Simulation summary

1. vanadium tin selenide VSn$_{2}$Se$_{6}$ (space group C2/m), +3% uniaxial deformation along [010]: N12-SX calculated band gap 0.00 eV
2. YGe$_{2}$TaO$_{8}$ (space group I$\bar{4}$m2), +4.5% [001] uniaxial strain, lateral dimensions fixed: DFT-PBEsol (remark: doubtful) hole mass (harmonic mean over directions) 1.176 m_e
3. Pt-Cu compound Pt$_{3}$Cu$_{5}$ (space group P4mm): rev-vdW-DF2 (remark: doubtful: it includes the strain energy of another functional's geometry) formation energy -0.08 eV/atom
4. iron bismuth oxide FeBiO$_{4}$ (space group I4$_{1}$md): DFT-PBEsol volume 12.2 Å³/atom
5. alpha-cristobalite SiO2 (space group P41212): BEEF-vdW calculated band gap 5.60 eV; vs observed: SiO2 (phase not stated): band gap = 9.0 eV (300 K)
6. Ba-Cu-Sn compound BaCuSn$_{2}$ (space group Cmcm): DFT-PBEsol volume 26.3 Å³/atom
7. Pd3Zn8 (space group C2/m): PET-OMat-S (machine-learned potential) lowest optical phonon at the zone centre (negative if imaginary) 62.18 cm⁻¹
8. BaPt2As (space group I-42d): DFT-r2SCAN density of states within about 0.2 eV of the Fermi level 0.276 states/eV per atom
9. Hf-Cr-Zn compound Hf$_{2}$CrZn (space group P4/mmm), constrained to the Ti$_{2}$CrZn lattice: DFT-PBEsol density of states within about 0.2 eV of the Fermi level 0.863 states/eV per atom, mean Fermi velocity 3.501 10⁵ m/s, shear modulus (Hill average) 72.43 GPa, Young's modulus (Hill average) 198.0 GPa, elastic constant C11 353.5 GPa, elastic constant C12 216.1 GPa
10. barium palladium telluride BaPd$_{2}$Te$_{4}$ (space group P2$_{1}$/m): DFT-r2SCAN formation energy -0.80 eV/atom
11. sodium manganese sulfide Na$_{2}$MnS$_{2}$ (space group Ibam): DFT-HSE06 (remark: not the ground state) formation energy -1.19 eV/atom
12. zirconium nickel arsenide Zr$_{2}$NiAs$_{2}$ (space group P6$_{3}$/mmc): DFT (LDA) formation energy -1.13 eV/atom
13. Rh-Au-Cu compound RhAuCu$_{4}$ (space group Pmmm): PET-OMat-S (machine-learned potential) volume 13.3 Å³/atom
14. Ga$_{2}$CoIr$_{2}$FeHf$_{2}$ (space group P$\bar{4}$m2): MACE-MPA-0 (machine-learned potential) volume 14.9 Å³/atom
15. Mn8CoNi3Al4 (space group P-43m), +1.6% uniaxial strain along [110]: SevenNet-0 (machine-learned potential) volume 12.1 Å³/atom
16. TaI$_{3}$Br (space group C2/m): SevenNet-0+D3(BJ) (machine-learned potential) bulk modulus 19 GPa
17. Ga$_{7}$As$_{6}$Sb (space group R3m): PET-OMat-S (machine-learned potential) formation energy -0.29 eV/atom
18. C10H8ClP3 (space group P-1): HSE06+D3(BJ) mean electron effective mass 2.10 m_e
19. Pd2NiSi2 (space group P3m1): DFT-PBEsol calculated band gap 0.00 eV
20. vanadium iridium silicide VIrSi (space group P$\bar{6}$2m): MACE-MPA-0 (machine-learned potential) shear modulus (Hill average) 98.93 GPa, Young's modulus (Hill average) 258.3 GPa, elastic constant C11 353.8 GPa, elastic constant C12 144.0 GPa, elastic constant C13 175.0 GPa, elastic constant C33 296.2 GPa
21. MnBa$_{2}$P$_{2}$O$_{8}$ (space group C2/m), (001) in-plane biaxial strain of +1.6%, no out-of-plane cell relaxation: DFT-HSE06 largest spin moment on one atom 4.376 μB, energy relative to the unstrained cell 4.246 meV/atom, mean in-plane stress, positive in tension 2.460 GPa
22. hafnium aluminum nitride Hf$_{5}$Al$_{2}$N$_{3}$ (space group R$\bar{3}$m), +0.5% uniaxial deformation along [11$\bar{2}$0]: DFT-r2SCAN volume 14.8 Å³/atom
23. MoSiC$_{2}$ (space group P$\bar{4}$m2): DFT (LDA) volume 11.4 Å³/atom
24. VNbTi$_{2}$O$_{8}$F$_{2}$ (space group Cm): DFT-PBEsol volume 15.0 Å³/atom